According to DFT-r2SCAN, Rh-site Pd (Pd_{Rh}) in LiRhGa2 (Fm-3m, No. 225) (1 out of 8) has a substitutional energy of 0.17 eV.

According to GAM, the (10-10) surface of Sc4PdCu2Ga (R-3m) (6.6 Å film) has a work function φ of 3.26 eV.

According to evGW0@r²SCAN, SrAl2S4 (Cccm) has a computed band gap E_g of 5.76 eV.

According to DFT-r2SCAN, Ru2Ni5Ge2Si2 (P3m1, No. 156) has a lattice parameter along the a axis of 3.943 Å and a c-axis length of 10.10 Å.

At the DFT-r2SCAN level, Ti3SnC (C2/m, No. 12) shows a DOS within ~0.4 eV of E_F of 0.931 states/eV per atom.

At the DFT-HSE06 level, Ta2Co3Si (P6_3/mmc, No. 194) shows a computed band gap E_g of 0.00 eV.

According to EAM (force field), TiNi5 (F-43m, No. 216) has a G_H of 60.95 GPa, a VRH-averaged elastic modulus E of 158.8 GPa, a single-crystal elastic constant C11 of 203.6 GPa, a single-crystal elastic constant C12 of 98.92 GPa, a single-crystal elastic constant C44 of 67.49 GPa and a max. Γ phonon freq. (computed cell) of 442.2 cm⁻¹.

At the DFT-r2SCAN level, Ga substituting for Ge (site 1 of 8) in TaNb2MoGe8 (Pm) (1 in 16) shows a substitutional energy of 0.57 eV.

At the DFT-r2SCAN level, Ag4Cu5 (001) (P-1, No. 2) (t_film = 11.6 Å) shows a specific surface energy of 1.15 J/m².

At the DFT-HSE06 level, SrTeF6 (C2/m, No. 12) shows a lattice parameter along the a axis of 11.01 Å, a unit cell dimension b of 6.361 Å, a c-axis length of 6.353 Å, a D_calc of 3.010 g/cm3, a nearest-neighbor distance averaged over all atoms of 2.115 Å and an angle between the a and c axes of the conventional cell of 125.3 degrees.

At the DFT-PBEsol level, CuCdAlTe3 (010) (Cm, No. 8) (t_film = 8.7 Å) shows a specific surface energy of 0.33 J/m².

At the r²SCAN+SOC level, Y3RhGa3Sn2 (10-10) (P-62m, No. 189) (t_film = 6.2 Å) (remark: doubtful: it includes the strain energy of another functional's geometry) shows a specific surface energy of 0.94 J/m².